Computed values

monoclinic Hf$_{2}$NiP (space group P2$_{1}$/m) was studied in r2SCAN, where its ΔE$_{f}$ equals -1.04 eV per atom.
Within r2SCAN, a randomly substituted solid solution of Ti$_{0.25}$Zr$_{0.75}$B$_{2}$ (space group P6/mmm) is found to have a ΔE$_{f}$ of -1.04 eV per atom.
Within r2SCAN+rVV10, rhombohedral ordered Mg$_{0.2}$Cd$_{0.8}$S (space group R3m) is found to have a ΔE$_{f}$ of -0.95 eV per atom.
Within r2SCAN, monoclinic C$_{3}$Hf$_{2}$Ta$_{2}$ (space group C2/m) is found to have a ΔE$_{f}$ of -0.88 eV per atom.
Within r2SCAN, a random alloy of Fe0.5Pd1.5MnAl (space group I4/mmm) is found to have a ΔE$_{f}$ of -0.52 eV per atom.
A random alloy of BaZr0.476Sn0.524O3 (space group Pm-3m) was studied in r2SCAN, where its ΔE$_{f}$ equals -3.02 eV per atom.
wolframite indium orthoniobate was studied in r2SCAN, where its ΔE$_{f}$ equals -2.51 eV per atom.
A random alloy of Ba0.631Sr0.369O (space group Fm-3m) was studied in r2SCAN, where its ΔE$_{f}$ equals -2.82 eV per atom.
Within r2SCAN+rVV10, monoclinic Mn$_{2}$RhS$_{6}$ (space group C2/m) is found to have a ΔE$_{f}$ of -0.66 eV per atom.
Within r2SCAN+rVV10, monoclinic Ga$_{2}$H$_{2}$O$_{9}$STe (space group P2$_{1}$/m) is found to have a ΔE$_{f}$ of -1.58 eV per atom.
NdRh2B2C (space group I4/mmm) was studied in r2SCAN, where its ΔE$_{f}$ equals -0.66 eV per atom.
A randomly substituted solid solution of In$_{2}$Si$_{1.8}$Ge$_{0.2}$O$_{7}$ (space group C2/m) was studied in r2SCAN, where its ΔE$_{f}$ equals -2.44 eV per atom.
Within r2SCAN, a randomly substituted solid solution of Ta$_{0.5}$Y$_{0.5}$B$_{2}$ (space group P6/mmm) is found to have a ΔE$_{f}$ of -0.71 eV per atom.
Within r2SCAN, a randomly substituted solid solution of SiSn (Sn fraction 0.033) (space group Fd-3m) is found to have a ΔE$_{f}$ of 0.02 eV per atom.
Within r2SCAN+U, monoclinic AgCoF$_{5}$ (space group C2/c) is found to have a ΔE$_{f}$ of -1.79 eV per atom.
A random alloy of La2Bi0.467Te0.533O2 (space group I4/mmm) was studied in r2SCAN, where its ΔE$_{f}$ equals -3.11 eV per atom.